Computed values

We ran r2SCAN+rVV10 on α-quartz SiO2(0001) with 9.7 geminal silanols per nm², after adsorbing 4.2 HCl per nm² (1.44 nm² cell) and found that its number of severed backbonds in the slab cell is 0.0.

When initially clean GaN(10-10) with 1.0 adsorbed HF molecules per nm² (0.99 nm² cell) is calculated with r2SCAN+rVV10, the number of severed backbonds in the slab cell is 0.0.